Computed values

crystal  system  functional  remark  result
the reaction Al(C2H5)(CH3)* → Al(C2H5)* + CH3* on Al-terminated Al3Ta(110)  -  r2SCAN+rVV10//rev-vdW-DF2  this method puts whole depositions too far uphill  reaction energy (each species adsorbed separately) 0.34 eV
amorphous Al₂O₃ with a surface OH density of 7.2 nm⁻²  band of the antisymmetric C-H stretch of CH3 bonded to Si (6 modes per cell) at the reacting site after the step O-H* + SiMe3(NMe2) → O-SiMe3* + HNMe2, cell area 1.1 nm²  r2SCAN+rVV10  not checked against measurements; one small patch, and a learned potential made the glass; the product may have lower forms  infrared intensity (per cell, field normal to the surface) 27 km/mol
aqueous conversion of [Cu(C3H6NO3)(H2O)4]⁺ (octahedral, doublet, ligand bound by 1 amine N and 1 carboxyl O, protonated at alcohol O) to [Cu(C3H6NO3)(H2O)3]⁺ (square pyramidal, doublet, ligand bound by 1 amine N and 1 carboxyl O, protonated at alcohol O)  balanced by liquid water; ligand, in any protonation state: L-serinate  LC-ωPBE-D3(BJ)/SMD//B3LYP-D4 with no outer waters  not checked against measurements  standard Gibbs energy change at 25 °C -4.8 kJ/mol
otherwise clean Si(001)-2×1, calculated in a cell of four dimers  reaction H* + H* → H2(g) (recombinative desorption) at the two atoms of one dimer (Si-H and Si-H), 1.18 nm² surface cell  transition-state theory on RPBE//r2SCAN+rVV10  r2SCAN+rVV10 missed its lab check on barriers  log10 of the rate constant of crossing the barrier in s⁻¹ (400 °C) -3.4; log10 of the rate constant of crossing the barrier in s⁻¹ (600 °C) 0.5; log10 of the rate constant of crossing the barrier in s⁻¹ (800 °C) 2.9; log10 of the rate constant of crossing the barrier in s⁻¹ (1000 °C) 4.6
F-covered amorphous HfO₂ (6.7 F atoms/nm²)  ligand transfer F* + SiCl2(CH3)2 → Cl* + SiFCl(CH3)2, which hands Cl to a top Hf atom (originally bonded to 5 F and 1 O), 1.19 nm² surface cell  RPBE//r2SCAN+rVV10  not checked against measurements; one patch of a glass that a learned potential made; the surface is metastable, as it has a lower form  adsorption energy before reaction (negative if bound) 0.17 eV; reaction energy (from the separated reactants to the separated products) -0.11 eV; reaction energy (from the separated reactants to the adsorbed products, before desorption) 0.33 eV; desorption energy of the gaseous product -0.44 eV
Pbcn-Hf₀.₅Zr₀.₅O₂ containing 6.25 at.% La (cation basis) and 3.12 at.% F (anion basis)  zero stress, one Hf₁₅Zr₁₅La₂O₆₂F₂ special quasirandom structure (SQS)  r2SCAN+rVV10  not checked against measurements  shortest edge of the pseudocubic cell 5.024 Å; middle edge of the pseudocubic cell 5.217 Å; longest edge of the pseudocubic cell 5.683 Å
AlBrI₃* → AlI₃* + Br* on the Al-terminated Al₃Ti(110) surface  -  rev-vdW-DF2  this method puts whole depositions too far uphill  reaction energy (each species adsorbed separately) -0.94 eV
Ge dangling bond with three Ge back-bonds in the near-interface region of Ge(001) covered by GeO₂  1.5 Å into the Ge from interface 2, total charge 0, reaction: Ge-H → bare Ge + H on a nearby anion  HSE06 + transition-state theory with a kT/h prefactor  one path at one site in one model; not checked against measurements  log10 of the zero-point-corrected forward rate per second (at 125 °C) 5.3; log10 of the zero-point-corrected forward rate per second (at 400 °C) 8.6